Computed values

| compound | symmetry | system | functional | calculated smallest direct gap [eV] |
|---|---|---|---|---|
| CdBi4Te7 | P-3m1, trigonal | - | HSE06@PBE | 0.638 |
| Ca4HfN4 | P-1, triclinic | - | RPBE | 1.416 |
| YTlOSe | Pmm2, orthorhombic | - | B3LYP | 2.508 |
| ordered CuIn0.5Ga0.5O2 | P2/m, monoclinic | - | GW (G0W0@PBEsol) | 1.758 |
| GaTe (gallium telluride) | - | ultrathin sheet | PBE0@PBE | 2.970 |
| ordered Ga0.75Al0.25P0.75As0.25 | Cm, monoclinic | under biaxial strain of +2% in the (001) plane | HSE06@PBE | 1.838 |
| ordered Na2Si0.5Ge0.5O3 | Cm, monoclinic | at 6 GPa | r²SCAN+D3(BJ) | 4.462 |
| AgLiZnS2 | I-4m2, tetragonal | at the lattice parameters of KLiZnS2 | DFT (PBE) | 0.669 |
| CaBe3O4 | P-62c, hexagonal | - | DFT (PBE) | 3.902 |
| SrAl2HfO6 | R32, rhombohedral | - | HSE06@PBE | 5.641 |
| ordered Hf0.5Zr0.5O2 | Pc, monoclinic | +2% (100) biaxial strain, out-of-plane dimension fixed | r2SCAN meta-GGA | 4.402 |
| MgCdSn2O6 | R3 | - | DFT (PBE) | 1.699 |